Computed values

clean monoclinic HfO2(-111) slab, surface Hf atom (bonded to 6 O, and to Si of the adsorbate; 1.3 Å below the adsorbate-free surface's top heavy atom) beside reacted Si2H6 (split into SiH3 (on O) and SiH3 (on Hf)), θ = 0.76 nm⁻² by HSE06 ΔSCF on r2SCAN+rVV10 geometries (remark: its lab check passed, but had no case like this; its calibration, in a metal, may not carry over; other products may be lower; less sure for a transition metal in a compound) → Hf 4f7/2 XPS binding energy referred to the vacuum level of the surface before adsorption and calibrated to a single measured peak 21.27 eV
(101) surface of α-cristobalite SiO2 with a single-silanol density of 4.9 nm⁻², Hf atom (in C16H41HfN4; bonded to 4 N, and to O of the surface) of reacted Hf(NEt2)4 (turned into C16H41HfN4 (with H from the slab, on O)), θ = 0.61 nm⁻² by r2SCAN ΔSCF on r2SCAN+rVV10 geometries (remark: its lab check passed, but had no case like this; its calibration, in a metal, may not carry over; other products may be lower; less sure for a transition metal in a compound) → Hf 4f7/2 XPS binding energy referred to the vacuum level of the surface before adsorption and calibrated to a single measured peak 20.49 eV